crystal, symmetry, case, functional, remark, energy relative to the most stable terrace site [eV]
cubic Cu (copper), Fm3̄m, "atomic hydrogen adsorbed on the (111) surface, hcp-bound H at the A step (2 Cu_edge, 1 Cu_terrace), unreconstructed (557) vicinal with 12.4 Å wide terraces, step coverage 1 H per 7.6 Å", RPBE on rescaled PBEsol geometries, not checked against measurements, -0.06